{"formula": "Rb4 S1 Se1", "sg": "P4/mmm, #123", "xc": "HSE06", "remark": "doubtful", "harmonic mean of the directional hole effective masses [mₑ]": 2.589}
{"formula": "Ge1 Si1 Sn8", "sg": "I-4, #82", "xc": "LDA", "formation enthalpy [eV atom⁻¹]": 0.04}
{"formula": "In7Sb2", "sg": "P-31m", "xc": "PBEsol", "atomic volume [Å³ per atom]": 26.0}
{"formula": "1T-platinum diselenide", "sg": "P-3m1, #164", "xc": "mTASK", "average DOS within approximately ±0.4 eV of the Fermi level [states/eV per atom]": 0.135}